Simulation summary

We ran CCSD(T)//ωB97X-D3(BJ) on the electron-induced heterolytic cleavage GeCl₂I → GeClI⁺ + Cl⁻ in the gas phase (remark: not checked against measurements) and found that its minimum energy thermochemically required for the reaction at 0 K is 7.95 eV.

We ran r2SCAN-D4//ωB97X-D3(BJ) on the gas-phase ion-pair formation e⁻ + MoCl3(NEtMe) → MoCl2(NEtMe)⁺ (rearranged) + Cl⁻ + e⁻ (remark: not checked against measurements) and found that its minimum energy thermochemically required for the reaction at 0 K is 7.42 eV.

When the gas-phase ion-pair formation e⁻ + GeMe(OH)3 → GeMe(OH)2⁺ + OH⁻ + e⁻ is calculated with B2GP-PLYP-D3(BJ)//ωB97X-D3(BJ) (remark: not checked against measurements), the minimum energy thermochemically required for the reaction at 0 K is 9.72 eV.

We ran r2SCAN-D4//ωB97X-D3(BJ) on the gas-phase dissociative electron attachment e⁻ + CH3CHF2 → CHF2 + CH3⁻ (parent molecule: 1,1-difluoroethane) (remark: not checked against measurements) and found that its minimum energy thermochemically required for the reaction at 0 K is 3.89 eV.

When the gas-phase dissociative ionization e⁻ + SnMe2(vinyl) → SnMe(vinyl) + CH3⁺ + 2 e⁻ is calculated with CCSD(T)//ωB97X-D3(BJ) (remark: not checked against measurements), the minimum energy thermochemically required for the reaction at 0 K is 11.39 eV.

We ran r2SCAN-D4//ωB97X-D3(BJ) on the gas-phase dissociative electron attachment e⁻ + MoCpMe(CO) → MoMe(CO)⁻ + Cp (remark: not checked against measurements; a ground state's spin is unsure) and found that its minimum energy thermochemically required for the reaction at 0 K is 2.84 eV.

We ran ωB97M-V//ωB97X-D3(BJ) on the gas-phase ion-pair formation e⁻ + Nb(NtBu)F2 → Nb(NtBu)F⁺ + F⁻ + e⁻ (remark: not checked against measurements) and found that its minimum energy thermochemically required for the reaction at 0 K is 9.93 eV.

We ran r2SCAN-D4//ωB97X-D3(BJ) on the electron-induced heterolytic cleavage ReCl₃ → ReCl₂⁺ + Cl⁻ in the gas phase (remark: not checked against measurements) and found that its minimum energy thermochemically required for the reaction at 0 K is 8.60 eV.

When the gas-phase dissociative ionization e⁻ + Cu(acac)(SMe2) → Cu(acac)⁺ + Me2S + 2 e⁻ (acac: acetylacetonato) is calculated with B2GP-PLYP-D3(BJ)//ωB97X-D3(BJ) (remark: not checked against measurements; the double hybrid and the other functionals disagree), the minimum energy thermochemically required for the reaction at 0 K is 9.79 eV.

We ran r2SCAN-D4//ωB97X-D3(BJ) on OsO(g) + e⁻ → Os(g) + O⁻(g) (remark: not checked against measurements; a ground state's spin is unsure; lacks the spin-orbit correction) and found that its minimum energy thermochemically required for the reaction at 0 K is 4.11 eV.

We ran PBE0-D3(BJ)//ωB97X-D3(BJ) on the gas-phase dissociative ionization e⁻ + InMe2Et → InMe2 + C2H5⁺ + 2 e⁻ (remark: not checked against measurements) and found that its minimum energy thermochemically required for the reaction at 0 K is 10.51 eV.

We ran PBE0-D3(BJ)//ωB97X-D3(BJ) on the gas-phase dissociative ionization e⁻ + Ta(NtBu)(NEt2) → Ta(NtBu)⁺ + NEt2 + 2 e⁻ (remark: not checked against measurements; a ground state's spin is unsure) and found that its minimum energy thermochemically required for the reaction at 0 K is 10.44 eV.